First-principles data

tetragonal RuFe2Pt (space group P4/mmm, No. 123) / LDA / magnetization M 0.00 Bohr magnetons per atom
trigonal Ge2VBiS5 (space group P3m1, No. 156) / HSEsol / magnetization M 0.22 Bohr magnetons per atom
trigonal BaAgFeF6 (space group P-31c, No. 163) / PBE+U / magnetization M 0.56 Bohr magnetons per atom
orthorhombic Co3Ir (space group Pmm2, No. 25) / PBE / magnetization M 1.30 Bohr magnetons per atom